Calculated properties

Within r2SCAN meta-GGA, ordered Si0.25Sn0.75O2 (C2/m, monoclinic) is found to have an average nearest-neighbor distance at the 6-coordinate Si site of 1.829 angstrom.